Within r2SCAN+D3(BJ), a 2D slab of HfPtS2Se2 in Pm, No. 6 (1 ML) (remark: doubtful) is found to have an IP of 5.7 eV. The (100) surface plane of HfTiO4 (hafnium titanate) in C2/m, No. 12 (5.1 Å thick) was studied in WC, where its IP equals 5.7 eV.